Computed values

| crystal | symmetry | theory | computed minimum direct band gap [eV] |
|---|---|---|---|
| ScInS2Te | Imm2 | optB86b-vdW | 1.632 |